GGA-PBEsol gives the F<sub>S</sub>–C<sub>S</sub> center in 2H-molybdenum disulfide [P6<sub>3</sub>/mmc] (2H polytype, lattice fixed to experiment, defect charge -1, point group Cs) a mean distance from C to 3 Mo neighbours (for the defect's C) of 1.975 Å and a mean distance from F to 2 Mo neighbours (for the defect's F) of 2.210 Å.